formula, space group, theory, lowest optical phonon at the zone centre (negative if imaginary) [cm⁻¹]
YGaAl2N4, C2/m, PBEsol, 115.9